Formula; Symmetry; Case; Theory; Atomic volume [Å^3/atom]
In2Au3Ag3; C2, no. 5; +3% (001) biaxial strain; r2SCAN; 18.7
Pt2AgNiSi4; Pm; -; PBEsol; 14.5
Sn2Ir2Mg; P4/nmm, no. 129; -; HSE12s; 20.3
ordered In0.5Al0.5Sb; R3m, no. 160; +1% (0001) biaxial strain; PBEsol; 32.3